Calculated properties

MgRuTaO₆ (P4₂nm) | r²SCAN shifted to the HSE06 gap | refractive index at 589 nm (across c): 2.74 | refractive index at 589 nm (along c): 2.78